Calculated properties

formula & symmetry & functional & remark & result \\
\hline
rocksalt stannous selenide & - & r2SCAN+rVV10 & - & highest phonon frequency at q = 0 for the cell used in the calculation 81.99 cm⁻¹ \\
neodymium manganite & Pm-3m & PET-OMat-S (machine-learned potential) & not the ground state & highest phonon frequency at q = 0 for the cell used in the calculation 667.8 cm⁻¹ \\
indium metal & R-3m & PBEsol & - & highest phonon frequency at q = 0 for the cell used in the calculation 141.6 cm⁻¹ \\
In4PAs3 & Pc & GFN1-xTB (tight binding) & - & highest phonon frequency at q = 0 for the cell used in the calculation 329.3 cm⁻¹; relative energy vs. Pmm2 ordering 0.045 meV per atom \\